Computed values

Crystal, Symmetry, Case, Method, Result
C₂₁H₁₅FO, "C2, No. 5", -, r2SCAN+rVV10, formation energy from the elements -0.08 eV per atom
Ag₂FeO₆Sb, "P2₁/c, No. 14", -, r2SCAN+U, shortest Sb–O bond length 1.97 angstrom; shortest Fe–O bond length 2.00 angstrom; shortest Ag–O bond length 2.20 angstrom
Ag₂NaS₄Ta, "I4̄2m, No. 121", -, hybrid DFT (HSE06), calculated min. direct gap 2.38 eV; calculated Eg^SOC 2.11 eV; calculated SOC-corrected minimum direct gap 2.32 eV
Ca₅GeSe₆, "C2/m, No. 12", -, r2SCAN+rVV10, formation energy from the elements -1.95 eV per atom
MgMn2S4, I41/amd, -, DFT (r2SCAN), EFG Vzz (Mg) -0.64 ×10²¹ V/m²; (Vxx − Vyy)/Vzz at the Mg site 0.33; magnitude of e²qQ/h at the Mg site 3.09 MHz; frequency of the uppermost Mg NQR line 0.908 MHz; EFG Vzz (Mn) 1.35 ×10²¹ V/m²; (Vxx − Vyy)/Vzz at the Mn site 0.50
Mn2RuSi, Pmm2, -, DFT (r2SCAN), average QTAIM atomic volume of Mn 10.8 Å3; average QTAIM atomic volume of Ru 16.5 Å3; average QTAIM atomic volume of Si 13.0 Å3
As₂Ba₂Ir₂N, "P1̄, No. 2", -, DFT (r2SCAN), C45 1.5 GPa; C46 5.7 GPa; C56 -5.2 GPa
Ba2BiOsO6, R-3, -, hybrid DFT (HSE06), calculated min. direct gap 2.38 eV
(NH4)2HPO4, P21/c, -, r2SCAN+rVV10, electron occupation of the 2p subshell per nitrogen atom 4.3; VBM-referenced center of mass of the occupied N 2p partial DOS -6.56 eV; electron occupation of the 1s subshell per hydrogen atom 0.4; VBM-referenced center of mass of the occupied H 1s partial DOS -6.86 eV; electron occupation of the 3p subshell per phosphorus atom 1.1; VBM-referenced center of mass of the occupied P 3p partial DOS -4.54 eV
HfP2S7, Fddd, -, r2SCAN+rVV10, B/G ratio 1.33; longitudinal elastic wave velocity (vl) 3.49 km s⁻¹; vt 2.14 km s⁻¹; average sound velocity 2.36 km s⁻¹; Debye temperature 244 K; lower limit of lattice thermal conductivity 0.52 W/m-K
EuMo₂O₈Tl, "Pbcn, No. 60", -, DFT (r2SCAN), formation energy from the elements -2.30 eV per atom
AsS₂Sb₃Y₆, "C2/m, No. 12", -, r2SCAN+rVV10, "real relative permittivity (n² − k²) at 633 nm 7.2; optical dielectric constant (imaginary part, 633 nm) 7.5"
TaW2Si6, C222, -, DFT (r2SCAN), DOS(EF) (with SOC) 0.21 per eV per atom; SOC-corrected cohesive energy 5.91 eV per atom
As₂BZr₆, "P6̄2m, No. 189", -, DFT (r2SCAN), average QTAIM charge of Zr 0.95 e; average QTAIM charge of B -1.98 e; average QTAIM charge of As -1.88 e
K2Sc2Bi2S, I4/mmm, -, r2SCAN+rVV10, calculated Eg 0.00 eV
B₂O₆SnZr, "R3̄, No. 148", 119Sn Mössbauer spectroscopy, DFT (r2SCAN), isomeric shift of Sn referred to CaSnO₃ or SnO₂ 4.56 mm/s; quadrupole splitting ΔEQ of Sn 0.20 mm/s; EFG Vzz (Sn) -2.40 ×10²¹ V/m²; (Vxx − Vyy)/Vzz at the Sn site 0.00
AlIn₂Y₂, "P4/mbm, No. 127", -, DFT (r2SCAN), reflectance (λ = 450 nm) 51 %; reflectance (λ = 550 nm) 54 %; reflectance (λ = 633 nm) 54 %; reflectance (λ = 650 nm) 54 %
Fr2Ag2SeS, P21/m, -, r2SCAN+rVV10, average QTAIM charge of Fr 0.80 e; average QTAIM charge of Ag 0.13 e; average QTAIM charge of Se -0.88 e; average QTAIM charge of S -0.97 e
Br₄Cs₂I₂Tc, "I4/mmm, No. 139", -, r2SCAN+rVV10, EFG Vzz (Cs) 1.21 ×10²¹ V/m²; (Vxx − Vyy)/Vzz at the Cs site 0.00; magnitude of e²qQ/h at the Cs site 0.100 MHz; frequency of the uppermost Cs NQR line 0.021 MHz; EFG Vzz (Tc) 1.01 ×10²¹ V/m²; (Vxx − Vyy)/Vzz at the Tc site 0.00
AgGe₄La₂Pt₃, "P4̄m2, No. 115", -, DFT (r2SCAN), perceptual lightness L* 72; color coordinate a* 2; b* value 1; metric chroma C*ab 2
CInMgY₂, "P4/mmm, No. 123", -, DFT (r2SCAN), unscreened Drude ħω_p 3.89 eV; unscreened plasma energy (minimum over polarisation directions) 3.50 eV; lowest plasmon frequency 11.17 eV; fraction of incident sunlight absorbed by an opaque specimen 52 %; visible light transmittance of a 10 nm film 35 %; hyperbolic window width 0.00 eV
rubidium tetrafluoroaluminate, "P4/mmm, No. 123", -, DFT (r2SCAN), C11 174 GPa; C12 28.9 GPa; C13 28.9 GPa; C33 91.8 GPa; C44 21.4 GPa; C66 39.3 GPa
Ag₂AlF₆Li, "Fm3̄m, No. 225", -, DFT (r2SCAN), electron effective mass m* 0.49 m0
Ir₃MoTi₄, "I4/mmm, No. 139", -, DFT (r2SCAN), calculated Eg^SOC 0.00 eV